r2SCAN+rVV10 with HSE06 band edges predicts that Se-site F in Ag<sub>2</sub>SnSe<sub>2</sub>S in Cmc2<sub>1</sub> (in the growth that favours it most) has a ΔE<sub>f</sub>(q = +1) with the Fermi energy at the VBM of 0.58 eV and a ΔE<sub>f</sub>(q = -1) with the Fermi energy at the VBM of 1.84 eV.
r2SCAN with HSE06 band edges predicts that Al on Sn's site in Sn(SeO3)2 in P21/c (in the growth that favours it most) (remark: further charges may be stable) has a ΔE<sub>f</sub>(q = 0) with the Fermi energy at the VBM of 1.38 eV and a ΔE<sub>f</sub>(q = -1) with the Fermi energy at the VBM of 2.58 eV.
r2SCAN with HSE06 band edges predicts that O-site Cl in Bi<sub>3</sub>TaO<sub>7</sub> in P-1 (site 2i at 0.47 0.38 0.69, in the growth that favours it most) (remark: further charges may be stable) has a ΔE<sub>f</sub>(q = +1) with the Fermi energy at the VBM of 0.16 eV.
r2SCAN with HSE06 band edges predicts that a Se monovacancy in Cu<sub>2</sub>ZnSiSe<sub>2</sub>S<sub>2</sub> in C2 (in the growth that favours it most) has a ΔE<sub>f</sub>(q = +2) with the Fermi energy at the VBM of 1.67 eV, a ΔE<sub>f</sub>(q = +1) with the Fermi energy at the VBM of 2.40 eV, a ΔE<sub>f</sub>(q = 0) with the Fermi energy at the VBM of 2.26 eV, a ΔE<sub>f</sub>(q = -1) with the Fermi energy at the VBM of 3.42 eV, a ΔE<sub>f</sub>(q = -2) with the Fermi energy at the VBM of 5.12 eV and a ΔE<sub>f</sub>(q = -3) with the Fermi energy at the VBM of 7.99 eV.